Simulation summary

When cleavage through a sheet of Co on Rh sites in the (111) plane of Rh [Fm-3m] (4.0 Co per nm² or 1 per 4 primitive cells of the plane, neutral cell, cut between atomic planes 2.19 Å apart) is calculated with RPBE on rescaled r2SCAN geometries (remark: not checked against measurements), the rigid ΔW_sep per Co atom (doped minus pure crystal) is 0.04 eV, the ideal cleavage strength (rigid separation, estimated at the opening where the r2SCAN stress peaks) is 29.4 GPa and the estimated change in peak cohesive stress (σ_max − σ_max,pure)/σ_max,pure at the r2SCAN peak-traction opening is -1.3 %.